Simulation summary

Within MACE-MPA-0 (machine-learned potential), cubic CoNb (Pm-3m) (-0.5% axial strain in the [111] direction) is found to have a strain energy of 0.121 meV/atom and a uniaxial normal stress (compression negative) of -0.538 GPa.
InGa4Sb3As2 (R3m) was studied in PET-OMAD-S (machine-learned potential) (remark: without LO-TO splitting), where its highest optical phonon frequency at Γ equals 244 cm⁻¹.